monoclinic HfO2 [P21/c], F on O's site next to Sc on Hf's site, in its lowest form at each charge
functional: HSE06
remark: the supercell may bias an open shell's anisotropy; not checked against measurements
biaxial strain coefficient of the formation energy ((001) plane, tensile strain positive) in charge state -1, Fermi energy at the valence-band maximum: -47 meV/%
∂E_form/∂ε for [100] uniaxial loading with free lateral relaxation, tensile strain positive, charge -1, Fermi energy at the VBM: -70 meV/%

theta-aluminum oxide [C2/m], nearest-neighbor Si_Al–Hf_Al pair, lowest-energy configuration for each charge state
functional: HSE06
remark: the supercell may bias an open shell's anisotropy; not checked against measurements
biaxial strain coefficient of the formation energy ((001) plane, tensile strain positive) in charge state -1, Fermi energy at the valence-band maximum: -128 meV/%
∂E_form/∂ε for [100] uniaxial loading with free lateral relaxation, tensile strain positive, charge -1, Fermi energy at the VBM: 22 meV/%

beta-silicon nitride [P6₃/m], nearest-neighbor P_Si–Mg_Si pair, lowest-energy configuration for each charge state
functional: r2SCAN
remark: the supercell may bias an open shell's anisotropy; not checked against measurements
biaxial strain coefficient of the formation energy ((001) plane, tensile strain positive) in charge state +1, Fermi energy at the valence-band maximum: -166 meV/%
strain derivative of the defect formation energy for uniaxial stress along [100] (tensile strain positive), charge state +1, EF at the VBM, minimum over defect orientations: -81 meV/%
formation energy change per unit tensile strain under [100] uniaxial stress, highest value over orientations, q = +1, EF at the valence band maximum: -22 meV/%

rutile stannic oxide [P4₂/mnm], Hg_Sn, lowest-energy configuration for each charge state
functional: DD-r²SCAN
remark: the supercell may bias an open shell's anisotropy; not checked against measurements
biaxial strain coefficient of the formation energy ((001) plane, tensile strain positive) in charge state +1, Fermi energy at the valence-band maximum: 53 meV/%
∂E_form/∂ε for [100] uniaxial loading with free lateral relaxation, tensile strain positive, charge +1, Fermi energy at the VBM: 11 meV/%

monoclinic gallium(III) oxide, nearest-neighbor Fe_Ga–F_O pair, lowest-energy configuration for each charge state
functional: r2SCAN
remark: the supercell may bias an open shell's anisotropy; not checked against measurements
biaxial strain coefficient of the formation energy ((001) plane, tensile strain positive) in charge state +1, Fermi energy at the valence-band maximum: -40 meV/%
∂E_form/∂ε for [100] uniaxial loading with free lateral relaxation, tensile strain positive, charge +1, Fermi energy at the VBM: 7 meV/%

baddeleyite (zirconium dioxide), nearest-neighbor Sr_Zr–Nb_Zr pair, lowest-energy configuration for each charge state
functional: r2SCAN
remark: the supercell may bias an open shell's anisotropy; not checked against measurements
biaxial strain coefficient of the formation energy ((001) plane, tensile strain positive) in charge state -2, Fermi energy at the valence-band maximum: -264 meV/%
∂E_form/∂ε for [100] uniaxial loading with free lateral relaxation, tensile strain positive, charge -2, Fermi energy at the VBM: -136 meV/%

α-quartz silicon dioxide, nearest-neighbor S_O–P_Si pair, lowest-energy configuration for each charge state
functional: r2SCAN
remark: the pair may not be bound; the supercell may bias an open shell's anisotropy; not checked against measurements
biaxial strain coefficient of the formation energy ((001) plane, tensile strain positive) in charge state +2, Fermi energy at the valence-band maximum: 10 meV/%
strain derivative of the defect formation energy for uniaxial stress along [100] (tensile strain positive), charge state +2, EF at the VBM, minimum over defect orientations: -22 meV/%
formation energy change per unit tensile strain under [100] uniaxial stress, highest value over orientations, q = +2, EF at the valence band maximum: 33 meV/%

α-quartz GeO2 [P3121], Al on Ge's site next to Y on Ge's site, in its lowest form at each charge
functional: HSE06
remark: the supercell may bias an open shell's anisotropy; not checked against measurements
biaxial strain coefficient of the formation energy ((001) plane, tensile strain positive) in charge state -1, Fermi energy at the valence-band maximum: -111 meV/%
strain derivative of the defect formation energy for uniaxial stress along [100] (tensile strain positive), charge state -1, EF at the VBM, minimum over defect orientations: -70 meV/%
formation energy change per unit tensile strain under [100] uniaxial stress, highest value over orientations, q = -1, EF at the valence band maximum: -7 meV/%

c-indium(III) oxide, nearest-neighbor Oᵢ–Hf_In pair, lowest-energy configuration for each charge state
functional: r2SCAN
remark: the pair may not be bound; the supercell may bias an open shell's anisotropy; not checked against measurements
lower bound over defect orientations of the formation energy change per unit tensile biaxial strain in the (001) plane, charge +2, Fermi level at VBM: -123 meV/%
(dE_f/dε_∥)_max over orientations, (001) biaxial strain, tension positive, q = +2, EF = E_VBM: -56 meV/%
strain derivative of the defect formation energy for uniaxial stress along [110] (tensile strain positive), charge state +2, EF at the VBM, minimum over defect orientations: -66 meV/%
formation energy change per unit tensile strain under [110] uniaxial stress, highest value over orientations, q = +2, EF at the valence band maximum: -9 meV/%

MgO [Fm-3m], Li on Mg's site next to N on O's site, in its lowest form at each charge
functional: HSE06
remark: the supercell may bias an open shell's anisotropy; not checked against measurements
min. slope of formation energy vs. (001) biaxial tensile strain across orientational variants of the defect, charge 0: -47 meV/%
largest (most positive or least negative) strain derivative of the formation energy among defect orientations, (001) biaxial tension, q = 0: -34 meV/%
lowest slope of formation energy vs. tensile strain among defect orientations, uniaxial stress along [110], charge 0: -57 meV/%
maximum ∂E_form/∂ε over orientations, uniaxial tension along [110] with lateral relaxation, charge state 0: 12 meV/%

ordered Hf₀.₅Zr₀.₅O₂ [Pc], nearest-neighbor Sr_Hf–F_O pair, chemically ordered alloy, most stable configuration at every charge state
functional: DD-r²SCAN
remark: unreliable, as a carrier is only weakly bound; not checked against measurements
biaxial strain coefficient of the formation energy ((001) plane, tensile strain positive) in charge state -3, Fermi energy at the valence-band maximum: -163 meV/%
∂E_form/∂ε for [100] uniaxial loading with free lateral relaxation, tensile strain positive, charge -3, Fermi energy at the VBM: -3 meV/%